Task: estimate the DFT-LDA result for Ba₄SnGe₃O₁₂ (P1, No. 1) (remark: doubtful: it includes the strain energy of another functional's geometry).
Answer: BaGeO₃–BaSnO₃ mixing energy (P212121 endmembers as reference) 12.55 meV per atom